First-principles data

According to r2SCAN+D3(BJ), ordered Sc0.75In0.25N [R-3m, no. 166] has a me* of 0.45 m₀. According to GGA-PBE, MgZn2Te3 [Imm2] (+2% biaxial strain in the (001) plane) has a me* of 0.11 m₀.